First-principles data

- the reaction HCHO* → HCO* + H* on Mo(110) precovered with 10.7 O per nm², 1.12 nm² cell: harmonic transition-state theory on r²SCAN+rVV10//rev-vdW-DF2 (remark: the same calculation in rev-vdW-DF2 missed its lab check on clean surfaces' barriers; the layer has a lower arrangement that the search missed; any barrier to entering the layer is left out) log10 of the probability of reaction per impinging gas molecule at 300 °C, provided the layer does not block it 0.0
- tetragonal (P42/nmc) ZrO2 with Al on 3.12% of the cation sites and Cl on 1.56% of the anion sites, stress-free, one quasi-random Zr31AlO63Cl cell: PBEsol (remark: not checked against measurements) shortest cell edge in the pseudocubic setting 5.079 Å, intermediate pseudocubic lattice parameter 5.079 Å, max(apc, bpc, cpc) 5.198 Å
- O on N's site with added H near the interface of Al2O3 on GaN(0001), 0.9 Å from the Al2O3/Ga-face GaN(0001) interface (interface 1), on the GaN side: HSE06 (remark: one site in one model; shallow levels aren't counted) lowest-energy charge state with the Fermi level at the GaN valence band edge 2 e, stable charge q at the GaN conduction-band edge Fermi level position 0.00 e
- RuH(PF3)* on Al/Ru-terminated RuAl(110): rev-vdW-DF2 (remark: a ligand is bound by another atom than usual) total net Bader charge summed over the adsorbate atoms -0.67 e, work function change upon adsorption at one adsorbate per 1.01 nm² 0.05 eV, highest harmonic wavenumber of the adsorbate 1428 cm-1
- TiSi2 (space group Cmcm), ruthenium diffusion by exchange with a vacancy, on the Ti site, paired with a V_Ti, axes a < c < b: PBEsol on r²SCAN geometries (remark: not checked against measurements; an upper bound; activation energies built on it missed their lab check) migration energy along [100] 4.49 eV, in-plane (010) migration barrier, upper bound 4.97 eV, peak energy of the highest impurity–vacancy exchange step, measured from the most strongly bound impurity–vacancy pair 3.79 eV
- HfSiO4 on Si(001), Hf atom (bonded to 4 O at 1.92 to 2.27 Å and 1 Si at 2.81 Å; 2.0 Å from the defect's centre; 1.6 Å into the amorphous HfSiO4 from the interface) at an O vacancy (charge 0; 2.8 Å into the amorphous HfSiO4 from the interface) in a stack: r²SCAN ΔSCF on HSE06 geometries (remark: atoms' shifts narrowly missed their lab check; one small model of the interface; includes a wider rearrangement of the stack; atoms move off their sites; without the defect, a final state kept from drawing electrons into an empty level; the frozen core made Hf's shifts 21% too large in test molecules) Hf 4f chemical shift relative to the same atom in the absence of the defect -0.65 eV
- surface reaction Cu(C2H5)* → Cu(C2H4)* + H* over θ-CuAl2(101) (Al/Cu termination): r²SCAN+rVV10//rev-vdW-DF2 (remark: this method puts whole depositions too far uphill) reaction energy with each species adsorbed separately 0.31 eV
- (101) surface of α-cristobalite SiO2 with a single-silanol density of 4.9 nm⁻², surface O atom (bonded to Si, and to Ti of the adsorbate; 0.2 Å below the adsorbate-free surface's top heavy atom) beside the adsorbed product of the step O-Ti(C5Me5)(OMe)2* + O3 → O-Ti(OMe)2(C5Me5O3)* (earlier: Ti(C5Me5)(OMe)3 binds at O-H and loses OMe as MeOH), areal coverage of 0.61 per square nanometer: r²SCAN on r²SCAN+rVV10 geometries (remark: the product may have lower forms) ground-state Bader charge of O -1.41 e, Bader charge of O with the core hole (hole charge included) -0.83 e
- O vacancy with added NH near the interface of Al2O3 on cation-terminated In0.5Ga0.5As(001), 0.1 Å inside In0.5Ga0.5As from interface 1, the cation-terminated top In0.5Ga0.5As (001) surface capped by Al2O3: r2SCAN (remark: one site in one model; includes a wider rearrangement of the stack; not checked against measurements) passivation reaction energy (negative = exothermic) with N2 and H2 molecules as reservoirs, EF at mid-gap of In0.5Ga0.5As -0.80 eV, passivation reaction energy (negative if exothermic) from NH3, releasing H2 (Fermi level at mid-gap of In0.5Ga0.5As) 0.19 eV
- In-Ga-O in the amorphous phase (In:Ga at. ratio 1:1), Ga atom (bonded to 6 O; 3.33 Å from the defect) at interstitial H (charge +1; as a hydroxyl; nearest metals Ga at 2.4 Å, In at 2.6 Å, In at 2.6 Å, In at 2.7 Å and In at 2.9 Å): r2SCAN (remark: not checked against measurements; a learned potential made the glass; without the cell's charged background, about 0.2 eV higher per unit of positive charge; with the core hole its sign may differ) initial-state Ga 1s core-level binding energy shift relative to the Ga average in the defect-free film -0.30 eV, initial-state Ga 1s core-level shift (CLS) from the same atom's binding energy in the pristine structure 0.16 eV
- Ga-Zn-O in the amorphous phase (Ga:Zn at. ratio 1:5), Zn atom (bonded to 4 O; 3.29 Å from the defect) at an O vacancy holding one H (charge -1; as H on metal; the missing O was bonded to 1 Ga and 2 Zn; nearest metals Ga at 1.5 Å, Zn at 1.5 Å, Zn at 1.9 Å, Zn at 3.1 Å and Zn at 3.2 Å): r2SCAN (remark: such values missed their lab check; a learned potential made the glass; it may ionize in a larger cell; metals trap two of the electrons, and in HSE06 such forms are almost never as stable as charge +1) C_Q(⁶⁷Zn) -22.4 MHz, asymmetry parameter of the nuclear quadrupole interaction 0.58
- complex of Pt(CH3)3F3 with Al(CH3)2F formed when Pt(CH3)2F4 and Al(CH3)3 exchange ligands in the gas phase, in the singlet electronic state: ωB97X-D3(BJ) entropy change from the isolated reactants at 298 K and 1 bar -204.5 J/(mol K), internuclear distance R(F–Al) of the additional bond between the two reactant fragments 1.80 Å, F–Al Mayer BO (additional inter-reactant bond) 0.64, Hirshfeld fragment charge (first reactant) -0.13 e
- the reaction SiH3Cl* → SiH2Cl* + H* on Si-terminated Mo3Si(110) precovered with 3.7 N(CH3)2 per nm², 1.35 nm² cell: harmonic transition-state theory on rev-vdW-DF2 (remark: this method missed its lab check on clean surfaces' barriers; an adsorbed state may be short-lived; the layer rearranges into a higher form than its reference, and a lower one may exist; the search may have missed a lower arrangement of the layer) log10(k1/s⁻¹), forward step, T = 200 °C 10.4, log10(k1/s⁻¹), forward step, T = 300 °C 10.9, log10(k1/s⁻¹), forward step, T = 400 °C 11.3
- Os2Al3 (space group I4/mmm), free-standing 0.44 nm thick (110) film, 2 atomic layers: PBEsol on rescaled r²SCAN geometries N(EF) 0.862 states/(eV atom)
- 3C-SiC, nickel on the silicon site, 3C phase, net charge +1, total spin 1/2, approximate point group C3v: DD-PBE0 on HSE06 geometries summed spin population Σρ(C) 0.41 electrons, summed spin population Σρ(Ni) 0.52 electrons, summed spin population Σρ(Si) 0.07 electrons
- Si(110), with one H on each top Si atom, C atom (in C5H3F6O2; bonded to 3 F and C; one of 2 alike) of reacted hexafluoroacetylacetone (enol) (turned into C5H3F6O2 (with H from the slab, on Si)), coverage 0.80 per nm²: PBEsol ΔSCF on r²SCAN+rVV10 geometries (remark: not checked against measurements; other products may be lower) core-level C 1s binding-energy shift relative to C bonded to 3 F and C in gaseous Hhfac, a mean over 2 such atoms -1.95 eV